Within DFT (r2SCAN), Mg-site Hf (Hf_Mg) in B1 MgO (charge +1, 1 unpaired electron) is found to have a displacement of Hf from the lattice site of 0.00 Å.